{"compound": "isolated Sb adatom on Cu(111)", "method": "DFT-PBEsol", "remark": "not checked against measurements", "adatom adsorption energy E_ads (gas-phase atom as zero, negative if bound) [eV]": -3.503}
{"compound": "a single Co adatom on Ru(0001), with a full layer of H in fcc hollows", "method": "rev-vdW-DF2", "remark": "the same calculation in r2SCAN+rVV10 missed its lab check on metal adatoms", "adatom adsorption energy E_ads (gas-phase atom as zero, negative if bound) [eV]": -3.248}